PET-MAD-S 1.6+D3(BJ) (machine-learned potential) gives a (100) slab of In2BAlN4 (space group I-4, tetragonal) (4.6 Å film) a surface energy of 1.93 J m-2.
r²SCAN predicts that the (010) surface of HfTiC (space group Cmmm) (15.3 Å film) has a surface energy of 2.69 J m-2.
PBE+D3(BJ) gives a (100) slab of α-PbO2-type germanium dioxide (6.5 Å film) (remark: doubtful: it includes the strain energy of another functional's geometry) a surface energy of 2.10 J m-2.
GGA-PBE predicts that a (100) slab of hafnium titanate (space group C2, monoclinic) (9.7 Å film) (remark: doubtful: it includes the strain energy of another functional's geometry) has a surface energy of 0.94 J m-2.
revPBE+D3 predicts that a (10-10) slab of 6H-zinc sulfide (space group P6_3mc, hexagonal) (4.3 Å film) has a surface energy of 1.19 J m-2.
GGA-PBEsol gives a (010) slab of anti-PbCl2-type rubidium sulfide (5.0 Å film) a surface energy of 0.16 J m-2.
PET-OMat-S (machine-learned potential) predicts that a (11-20) slab of WSiC2 (space group P3m1, trigonal) (6.2 Å film) has a surface energy of 1.83 J m-2.
r2SCAN+D4 predicts that a (11-20) slab of antimony arsenide (space group R3m, rhombohedral) (18.3 Å film) (remark: doubtful: it includes the strain energy of another functional's geometry) has a surface energy of 0.71 J m-2.